Simulation summary

[r2SCAN+rVV10//rev-vdW-DF2] reaction HCOOH* → HCO* + OH* on Ru(10-15) precovered with 1.2 dmbd per nm², 1.69 nm² cell, dmbd: 2,3-dimethylbutadiene (remark: the same calculation in rev-vdW-DF2 missed its lab check on clean surfaces' barriers; any barrier to entering the layer is left out): energy of the activated complex relative to the reactant in the gas phase = -1.14 eV